Computed values

At the HSE06+D3 level, LiO2Cl in Cmcm (pressure: 2 GPa) shows a computed minimum direct band gap of 5.282 eV. According to r2SCAN+SOC, Mo4Cu in I4/m has a near-Fermi-level density of states (DOS, window half-width ≈ 0.2 eV) of 0.800 states/eV per atom. At the HSE06 level, TiCd2 in P4/nmm (using the TiAg2 cell parameters) shows a near-Fermi-level density of states (DOS, window half-width ≈ 0.2 eV) of 0.488 states/eV per atom. According to EAM (force field), PdNi2Al in P4/mmm (-1.5% [001] uniaxial strain) (remark: without LO-TO splitting) has a highest Γ-point phonon frequency of 301 cm-1. According to MACE-MPA-0 (machine-learned potential), Ge7Si3 in R3m (ε_biax = +1.6% in the (11-20) plane) (remark: without LO-TO splitting) has a highest Γ-point phonon frequency of 368 cm-1. At the r2SCAN level, CdZnSi2Sb2P2 in C2 shows a harmonic mean of the directional hole effective masses of 0.196 m0 and an energy of mixing ΔE_mix (reference states: CdZnSi2P4 and CdZnSi2Sb4, both in space group I-4) of 68.19 meV/atom. According to LDA, KCaBN2 in I-4m2 has a harmonic mean of the directional hole effective masses of 2.917 m0. At the LC-ωPBE+SOC level, Hg4ZnSe2Te3 in R3m (-3% biaxial strain parallel to (11-20), zero out-of-plane strain) (remark: doubtful: the cell isn't fully relaxed) shows a strain-induced change in total energy of 24.29 meV/atom and an average of the two in-plane principal stresses (tension taken as positive) of -4.657 GPa. At the vdW-DF3-opt2 level, Y3PSe2 in P-3m1 (using the Y3PS2 cell parameters) shows a near-Fermi-level density of states (DOS, window half-width ≈ 0.2 eV) of 0.376 states/eV per atom. According to r2SCAN, ZrFeRhGa in F-43m has a ΔH_f of -0.51 eV per atom. At the PET-OMat-S (machine-learned potential) level, Cd2Ge2P3Sb in C2 shows a volume per atom of 25.3 Å³/atom. According to MS2, Na2InSbIBr5 in P1 (remark: doubtful: it includes the strain energy of another functional's geometry) has a ΔH_f of -1.04 eV per atom. At the PBEsol level, Y6In2O in Fm-3m shows a volume per atom of 24.3 Å³/atom. At the PET-MAD-S 1.6 (machine-learned potential) level, BaCaAu2Sb2 in P-3m1 shows a ΔH_f of -1.01 eV per atom. At the EV93 level, Rb2PdH2 in I4/mmm shows a mean high-frequency relative permittivity of 4.464 and a long-wavelength index of refraction (isotropic average) of 2.113. According to r2SCAN, NiRhSi4 in P4/mmm has a volume per atom of 13.9 Å³/atom. According to r2SCAN, CaSc2SnO6 in R3 (using the CaY2SnO6 cell parameters) has a lowest optical-branch frequency at the BZ center (negative for an imaginary mode) of 133.3 cm-1, a mean high-frequency relative permittivity of 4.115, a long-wavelength index of refraction (isotropic average) of 2.029 and an optical birefringence (extraordinary minus ordinary) of -0.085. According to HSE06, Au4AgSn3 in Pmm2 (+2% [001] uniaxial strain) has a near-Fermi-level density of states (DOS, window half-width ≈ 0.2 eV) of 0.337 states/eV per atom, a strain-induced change in total energy of 1.552 meV/atom and an axial stress under uniaxial loading (tensile positive) of 1.048 GPa. At the rVV10 level, Hf2ZrS2Se4 in C2/m (remark: doubtful) shows an average electron effective mass of 0.52 m0. According to SevenNet-l3i5 (machine-learned potential), Ba4Zr3PbO12 in Im-3m has a ΔH_f of -2.85 eV per atom. According to r2SCAN, WIr5Al4 in P4/mmm has a volume per atom of 13.7 Å³/atom. At the PBEsol level, Nb2SiP in P4mm shows a Debye temperature from elastic constants of 492.6 K. At the PET-MAD-S 1.6 (machine-learned potential) level, AuSn in R-3m shows a ΔE relative to P63/mmc of 74.48 meV/atom. At the PBEsol level, AlB3N4 in P-4m2 (+1.5% [110] uniaxial strain) shows a lowest optical-branch frequency at the BZ center (negative for an imaginary mode) of 274.9 cm-1, a mean phonon thermal conductivity κ_ph at a temperature of 300 K of 220.2 W/m·K, a κ_L (⊥ c, 300 K) of 259.4 W/m·K, a lattice thermal conductivity κ_L along c at 300 K of 141.8 W/m·K and an average lattice thermal conductivity of the isotopically pure crystal at 300 K of 244.1 W/m·K.